* bare Mo(110) surface, MoCl5 adsorbed on a full inhibitor layer of diethyl disulfide (bound by Et2S2 → 2 C2H5S*; 2.6 per nm²), less one molecule per cell,, in-plane cell area 1.54 nm², pressure of the gas 10 Pa: transition-state theory on optB88-vdW//r2SCAN+rVV10 (remark: not checked against measurements; the inhibitors move aside, over an unknown barrier; with estimated vibrations) log10 of the fractional coverage of physisorbed or chemisorbed intact molecules in equilibrium with the gas at 400 °C, not counting reactions 0.0
* a-Si3N4 with an areal density of 4.3 per nm² for NH2 and 4.3 per nm² for NH, RuO4 adsorbed on a full inhibitor layer of butyltrihydroxysilane (bound by Si(nBu)(OH)3 + NH2* → SiC4H11O3* + NH3; 3.4 per nm²), less one molecule per cell,, in-plane cell area 1.16 nm², pressure of the gas 10 Pa: transition-state theory on r2SCAN+rVV10 (remark: not checked against measurements; one patch of a glass that a learned potential made; the reference layer relaxed to a lower form; the slab has a lower form; with estimated vibrations) log10 of the fractional coverage of physisorbed or chemisorbed intact molecules in equilibrium with the gas at 250 °C, not counting reactions -4.2
* amorphous SiO2 with 4.1×10¹⁴ OH/cm², MoO2Cl2 adsorbed on a full inhibitor layer of acetylacetone (enol) (bound by Hacac → C5H7O2* + H*; 0.7 per nm²), in-plane cell area 1.45 nm², pressure of the gas 10 Pa: transition-state theory on ωB97M-V//r2SCAN+rVV10 (remark: not checked against measurements; one patch of a glass that a learned potential made; the slab has a lower form; with estimated vibrations) log10 of the fractional coverage of physisorbed or chemisorbed intact molecules in equilibrium with the gas at 400 °C, not counting reactions -6.4
* bare Cu(111), bis(ethylcyclopentadienyl)ruthenium adsorbed on a full inhibitor layer of ethanol (bound by EtOH → C2H5O* + ½ H2; 4.7 per nm²), less one molecule per cell,, 1.48 nm² cell, gas at 10 Pa: transition-state theory on rev-vdW-DF2//r2SCAN+rVV10 (remark: not checked against measurements; with estimated vibrations) log10 of the fractional coverage of physisorbed or chemisorbed intact molecules in equilibrium with the gas at 250 °C, not counting reactions -9.1
* bare W(110), H2 adsorbed on a full inhibitor layer of bis(dimethylamino)dimethylsilane (bound by SiMe2(NMe2)2 → SiC4H12N* + C2H6N*; 1.3 per nm²), 1.48 nm² cell, gas at 10 Pa: transition-state theory on r2SCAN+rVV10 (remark: this method missed its lab check on layers' densities and losses) log10 of the fractional coverage of physisorbed or chemisorbed intact molecules in equilibrium with the gas at 250 °C, not counting reactions -6.9
* wurtzite CoO(0001) with 5.7 bridging OH per nm² (a model of native cobalt oxide), tetrakis(dimethylamido)hafnium adsorbed on a full inhibitor layer of acetylacetone (enol) (bound by Hacac + OH* → C5H7O2* + H2O; 2.8 per nm²), in-plane cell area 1.40 nm², pressure of the gas 10 Pa: transition-state theory on r2SCAN+rVV10 (remark: not checked against measurements; with estimated vibrations) log10 of the fractional coverage of physisorbed or chemisorbed intact molecules in equilibrium with the gas at 250 °C, not counting reactions -8.8
* bare Ru(0001) surface, tricarbonyl(1,3-cyclohexadiene)ruthenium adsorbed on a full inhibitor layer of ethanol (bound by EtOH → C2H5O* + ½ H2; 5.7 per nm²), less one molecule per cell,, in-plane cell area 1.57 nm², pressure of the gas 10 Pa: transition-state theory on rev-vdW-DF2//r2SCAN+rVV10 (remark: not checked against measurements; it binds more strongly between the inhibitors; with estimated vibrations) log10 of the fractional coverage of physisorbed or chemisorbed intact molecules in equilibrium with the gas at 250 °C, not counting reactions -9.2
* clean (100) surface of TiN, (benzene)(1,3-cyclohexadiene)ruthenium adsorbed on a full inhibitor layer of butanethiol (bound by BuSH → C4H9S* + ½ H2; 5.6 per nm²), less one molecule per cell,, in-plane cell area 1.78 nm², pressure of the gas 10 Pa: transition-state theory on optB88-vdW//r2SCAN+rVV10 (remark: not checked against measurements; the reference layer relaxed to a lower form; with estimated vibrations) log10 of the fractional coverage of physisorbed or chemisorbed intact molecules in equilibrium with the gas at 250 °C, not counting reactions -7.1